DFT results

HSE06 predicts that an iron-on-silicon substitution in zinc-blende GeSi has a distance from the Fe atom to its nearest neighbour, Ge (charge 0) of 2.41 Å, a displacement of the Fe atom from the lattice site (charge 0) of 0.07 Å, a distance from the Fe atom to its nearest neighbour, Ge (charge -1) of 2.40 Å, a displacement of the Fe atom from the lattice site (charge -1) of 0.06 Å, a distance from the Fe atom to its nearest neighbour, Ge (charge -2) of 2.37 Å and a displacement of the Fe atom from the lattice site (charge -2) of 0.09 Å.